SiO2 (Fd-3m), +3.6% uniaxial strain along [001], other dimensions held
functional: PBEsol
remark: doubtful
hole eff. mass (directional harmonic avg.): 1.401 m_0

HfGeO$_4$ (Pmmm), at p = 5 GPa
functional: r²SCAN
hole eff. mass (directional harmonic avg.): 1.915 m_0

cubic BaTiO$_3$, biaxially strained by -1.5% in the (110) plane
functional: GLLB-SC
remark: doubtful
hole eff. mass (directional harmonic avg.): 0.726 m_0

Ga3P2N (Cmc21)
functional: GLLB-SC
hole eff. mass (directional harmonic avg.): 0.561 m_0

PbCdSSe (R3m), biaxially strained by -1.5% in the (0001) plane
functional: rev-vdW-DF2
hole eff. mass (directional harmonic avg.): 0.475 m_0
E$_{strained}$ − E$_{unstrained}$: 3.791 meV/atom
average in-plane stress (σ$_{xx}$ + σ$_{yy}$)/2 (tensile > 0): -1.538 GPa

calcite-type ZnCO$_3$
functional: PBE
hole eff. mass (directional harmonic avg.): 1.675 m_0

MgCdZn$_4$O$_6$ (P2/m), biaxially strained by +0.8% in the (001) plane
functional: mBJ
remark: doubtful
hole eff. mass (directional harmonic avg.): 0.895 m_0

Al$_3$As$_2$Sb (P3m1)
functional: PBE
hole eff. mass (directional harmonic avg.): 0.217 m_0

K$_6$NbVSe$_8$ (R3)
functional: r²SCAN
hole eff. mass (directional harmonic avg.): 1.199 m_0

CuAu-ordered AlInAs$_2$, -0.8% [110] uniaxial strain
functional: GLLB-SC
hole eff. mass (directional harmonic avg.): 0.173 m_0

SrBaTi2O6 (P4/mmm)
functional: PBEsol+U
remark: doubtful
hole eff. mass (directional harmonic avg.): 1.119 m_0

ZrSiO4 (P21/c)
functional: r²SCAN
remark: doubtful
hole eff. mass (directional harmonic avg.): 2.257 m_0